Calculated properties

the reaction CH3CH(CH3)OH* → CH3CH(CH2)OH* + H* on Rh(111) precovered with 1.9 (EtCp) per nm², 1.57 nm² cell by RPBE//rev-vdW-DF2 (remark: it binds differently on the clean surface; the clean surface's cell may differ in width) => TS energy shift, covered minus clean surface, gas-referenced 0.10 eV
reaction Ir(MeCp)(cod)* → Ir(cyclo[C(CH2)CHCHCHCH])(cod)* + H* on Ir(211) precovered with 5.5 H per nm², 1.82 nm² cell, cod: 1,5-cyclooctadiene by r2SCAN+rVV10//rev-vdW-DF2 (remark: the same calculation in rev-vdW-DF2 missed its lab check on clean surfaces' barriers; the barrier may be far too high, as the path may not begin at the reactant's lowest pose; it binds differently on the clean surface) => TS energy shift, covered minus clean surface, gas-referenced 1.60 eV
the reaction HI* → H* + I* on Mo(110) precovered with 10.7 F per nm², 1.12 nm² cell by rev-vdW-DF2 (remark: this method missed its lab check on clean surfaces' barriers; the layer has a lower arrangement that the search missed; the layer rearranges into a higher form than its reference, and a lower one may exist; the saddle is mainly another motion than the bond's breaking; the clean surface's value is doubtful; the top lies below the separated reactants or products) => TS energy shift, covered minus clean surface, gas-referenced 0.27 eV
reaction Ru(MeCp)2* + O* → Ru(MeCp)* + cyclo[C(CH3)(O)CHCHCHCH]* on Ru(0001) precovered with 7.5 O per nm², surface cell area 1.59 nm² by RPBE//rev-vdW-DF2 (remark: only an estimate, as no saddle converged; the clean surface's cell may differ in width; the clean surface's value is doubtful; it binds differently on the clean surface) => TS energy shift, covered minus clean surface, gas-referenced 2.71 eV
reaction Ni(iPr-amd)2* → Ni(CH3CH(CH3)NC(CH3)NC(CH3)CH3)(iPr-amd)* + H* on Al/Ni-terminated NiAl(110) precovered with 8.5 H per nm², 1.64 nm² cell, iPr-amd: N,N'-diisopropylacetamidinate by r2SCAN+rVV10//rev-vdW-DF2 (remark: the same calculation in rev-vdW-DF2 missed its lab check on clean surfaces' barriers; the barrier may be far too high, as the path may not begin at the reactant's lowest pose; the surface itself rearranges; the clean surface was searched harder than the layer) => TS energy shift, covered minus clean surface, gas-referenced 0.54 eV
dissociation of adsorbed Si2Cl6 into SiCl2SiCl3* and Cl* on the Ni/Si-terminated (111) surface of NiSi at a Cp precoverage of 1.9 nm⁻², surface cell area 1.54 nm² by r2SCAN+rVV10//rev-vdW-DF2 (remark: the same calculation in rev-vdW-DF2 missed its lab check on clean surfaces' barriers; the clean surface's cell may differ in width) => TS energy shift, covered minus clean surface, gas-referenced -0.08 eV